First-principles data

## one added water molecule (whole or as two hydroxyls) in amorphous InGaZnO4 of low density (5.24 g/cm³), at a site beside a void where it rests at charge 0 as two hydroxyls, with O bonded to Zn at 2.11 Å, In at 2.19 Å, Zn at 2.23 Å, and O bonded to Zn at 1.95 Å, Zn at 1.95 Å, Fermi level at the conduction band minimum, against water vapour
DD-PBE0 results
remark: a learned potential made the glass; not checked against measurements, and a related check on crystals missed; without dispersion; one site in one model
formation energy in charge state 0: -1.01 eV

## gas-phase dissociative electron attachment e⁻ + BuPO3H2 → CH3CHCH2CH2P(O)(OH)2 + H⁻, parent molecule: butylphosphonic acid
ωB97M-V//ωB97X-D3(BJ) results
remark: not checked against measurements
thermodynamic threshold energy at 0 K: 3.41 eV

## thermal Mo₃Si ALD on Si-terminated Mo₃Si(110) with Mo(N(CH₃)₂)4 as the molybdenum precursor and SiH₃Cl as the subsequent co-reactant, doses: 10 Pa for 2 s then 100 Pa for 10 s, with 5 s purges
a mean-field microkinetic model on RPBE//rev-vdW-DF2 (worse than guessing on published processes) results
remark: this model missed its lab check; growth from the precursor alone may be false; the model has no sink for the precursor's carbon, so any that stays limits growth; some by-products' volatility is assumed; saturation is unsure, as dense layers rebuild the surface; no growth of Mo3Si; that may be false, as this functional puts deposition too far uphill
net Mo deposition per ALD cycle at 400 °C: 0.00 atoms/nm²
net Si deposition per ALD cycle at 400 °C: 0.00 atoms/nm²

## clean GaAs(001) with α-type c(4×4) reconstruction, reaction CBr4(g) → CBr3* + Br* (dissociative adsorption; CBr3 goes to the As atom and Br to the Ga atom) at the two atoms of one dimer (bare Ga and bare As), mid-block dimer, 1.28 nm² periodic cell
transition-state theory on HSE06-D3(BJ)//r2SCAN+rVV10 results
remark: r2SCAN+rVV10 missed its lab check on barriers
log10 of the number of barrier crossings per second per free site from the gas at 1 Torr, 400 °C: 4.0
log10 of the number of barrier crossings per second per free site from the gas at 1 Torr, 550 °C: 3.6
log10 of the number of barrier crossings per second per free site from the gas at 1 Torr, 700 °C: 3.3
log10 k_ads→TS (k in s⁻¹) at 400 °C: 8.6
log10 k_ads→TS (k in s⁻¹) at 550 °C: 9.3
log10 k_ads→TS (k in s⁻¹) at 700 °C: 9.9

## Cu (fcc) sigma-3 (112)[11̄0] symmetric tilt grain boundary containing Zn, most stable solute configuration, Γ = 1/0.63 atoms/nm²
DFT-r2SCAN results
shortest Zn-Cu distance from the solute: 2.53 Å
atoms-in-molecules (AIM) charge of the Zn solute atom: 0.26 e
Voronoi volume of the Zn solute: 12.3 Å^3

## amorphous In-Ga mixed oxide with a molar In-to-Ga ratio of 1:1, O atom (bonded to 3 In and 1 Ga at 2.14 to 2.25 Å), defect-free, melt-quenched sample 3
r2SCAN with semicore states results
remark: such values missed their lab check; a learned potential made the glass
¹⁷O quadrupolar coupling constant C_Q: 1.86 MHz

## isolated neutral Pd–Pt diatomic system, lowest-energy state found, separate α and β spatial orbitals
scalar-relativistic ωB97M-V results
remark: unlike r2SCAN's
net unpaired electron count at an internuclear distance of 0.45 Å: 2

## α-Al2O3 (R-3c), Pd on Al's site, net spin 2 μB at charge -1 and 1 μB at charge -2
DD-r2SCAN + one-dimensional multiphonon theory with HSE06 coupling results
remark: from an extrapolated curve; such values missed their lab check badly, and real capture can be far faster
electron trapping cross-section at room temperature, direct multiphonon mechanism, trap charge -1 before capture: 2.8e-22 cm²

## amorphous oxide with a metal composition of In:Ga:Zn = 1:3:6, Ga atom (bonded to 5 O; 3.94 Å from the defect) at interstitial H (charge -1; as a hydroxyl; nearest metals Zn at 2.4 Å, Zn at 2.4 Å, Zn at 2.6 Å, Zn at 2.7 Å and In at 2.7 Å)
DFT-r2SCAN results
remark: such values missed their lab check; a learned potential made the glass; it may ionize in a larger cell; metals trap two of the electrons, and in HSE06 such forms are almost never as stable as charge +1; the sign means little, as η is near 1
⁷¹Ga QCC (C_Q): -13.0 MHz
electric field gradient asymmetry parameter: 0.92

## amorphous In-Ga-Zn oxide (In:Ga:Zn = 4:2:3), O atom (bonded to 1 In and 2 Ga; to 2 In and 1 Ga without the defect; 3.79 Å from the defect) at an O vacancy holding one H (charge +1; as H on metal; the missing O was bonded to 1 In, 1 Ga and 2 Zn; nearest metals Zn at 1.9 Å, Zn at 2.0 Å, Ga at 2.9 Å, Ga at 3.0 Å and In at 3.7 Å)
HSE06 on r2SCAN geometries results
remark: such values missed their lab check; a learned potential made the glass; includes a lasting rearrangement of the glass
¹⁷O quadrupolar coupling constant C_Q: 4.38 MHz

## RuAl (Pm-3m), Zn migration by the vacancy mechanism, on Ru's site, paired with a vacancy of Ru
DFT-r2SCAN results
remark: this method missed its lab check; an upper bound
diffusion activation energy at constant vacancy concentration: 2.13 eV

## clean CoSi₂(111) with the surface stacking sequence Si/Co/Si, surface Si atom (bonded to 3 Co and 3 Si, and to Cl of the adsorbate; 0.1 Å below the adsorbate-free surface's top heavy atom) beside reacted SiMe2Cl2 (split into C2H6ClSi (on Co) and Cl (on Co and Si)), adsorbed at a surface density of 0.91 × 10¹⁴ per cm²
r2SCAN on r2SCAN+rVV10 geometries results
remark: other products may be lower
Bader atomic charge q(Si) in the electronic ground state: 0.93 e
Bader charge on core-ionised Si, counting the hole's positive charge: -0.01 e

## amorphous oxide with a metal composition of In:Ga:Zn = 3:1:2, O atom (neighbours Ga at 1.79 Å (which has 4 O), Zn at 1.94 Å (4 O), Zn at 2.05 Å (4 O)), defect-free, melt-quenched sample 4
LAK ΔSCF on r2SCAN geometries results
remark: not checked against measurements; a learned potential made the glass
ΔBE(O 1s) relative to the O mean in the defect-free film: 0.11 eV

## the gas-phase reaction RhH(PF3)4 → RhH(PF3)3 + PF3
a collision-limit estimate on ωB97M(2)//PBE0-D3(BJ) results
remark: not checked against measurements
upper-limit estimate of log10(k∞ / s⁻¹) at T = 200 °C: 5.2
upper-limit estimate of log10(k∞ / s⁻¹) at T = 300 °C: 7.9
upper-limit estimate of log10(k∞ / s⁻¹) at T = 400 °C: 9.8

## Mo_i in amorphous Zn₂SiO₄, defect charge +3, ensemble average over cells
DFT-r2SCAN results
remark: not checked against measurements; a learned potential made the glass; a saddle is unconfirmed
Em for migration 10 Å away from the lowest-energy site: 4.10 eV

## amorphous oxide with a metal composition of In:Ga:Zn = 2:3:1, O atom (bonded to 2 Ga; to 2 Ga and 1 Zn without the defect; 2.51 Å from the defect) at an O vacancy holding two H (charge 0; as two H on metals; the missing O was bonded to 1 In and 2 Ga; nearest metals Ga at 1.8 Å, In at 2.1 Å, Ga at 2.5 Å, Zn at 3.3 Å and Ga at 3.4 Å)
DFT-r2SCAN results
remark: such values missed their lab check; a learned potential made the glass
¹⁷O quadrupolar coupling constant C_Q: 4.78 MHz
electric field gradient asymmetry parameter: 0.75